Q: What does r2SCAN+DMFT on the frontier bands at 600 K give for yttrium ruthenate pyrochlore (bands: r2scan, kelvin: 600)?
A: The instantaneous m_loc along one axis (DMFT, frontier bands) is 1.97 Bohr magnetons.